Calculated properties

Formula  Case  Functional  Remark  Adsorption energy (negative if bound) [eV]
EtOH adsorbed on bare β-Mo2N(001)  coverage 0.69 per nm², intact  vdW-DF2  the same calculation in r2SCAN+rVV10 missed its lab check; the surface is metastable, as it has a lower form  -0.89
COS adsorbed on α-cristobalite SiO2(101) with 4.9 single silanols per nm²  coverage 0.61 per nm², intact  ωB97M-V//r2SCAN+rVV10  the same calculation in r2SCAN+rVV10 missed its lab check  -0.32